crystal	space group	system	functional	result
silver sulfide (Ag₂S₃)	Fdd2, no. 43	-	r2SCAN	bulk modulus K 25 GPa
ZrNb₂Pd₉ intermetallic	I4/mmm, no. 139	(001) face	r2SCAN	surface formation energy 2.0 J/m^2